DFT results

## aluminum nitride (AlN) (P6_3mc, hexagonal), ordered alloy formed by replacing 1 out of every 8 Al atoms with Sc, B4 parent lattice, cell formula Al7ScN8, cell symmetry P3m1, total charge 0, shear plane (10-10), shear direction [-12-10], all other stresses zero
DFT-r2SCAN results
remark: not checked against measurements; earlier instabilities weren't tested
theoretical shear strength at the first true-stress peak: 14.0 GPa
shear strain (engineering) at peak stress: 21 %
Δτ_ideal/τ_ideal(pure host): -29.8 %